First-principles data

Fe$_{3}$As (space group Pm-3m); GGA-PBEsol (remark: without LO-TO splitting); maximum zone-center phonon frequency (no LO-TO splitting): 260 cm-1
Ta$_{4}$CoRu$_{7}$Al$_{4}$ (space group P-43m); HSE06 hybrid DFT (remark: doubtful: it includes the strain energy of another functional's geometry); energy of mixing ΔE$_{mix}$ (reference states: TaCo$_{2}$Al and TaRu$_{2}$Al, both in space group Fm-3m): 17.35 meV atom⁻¹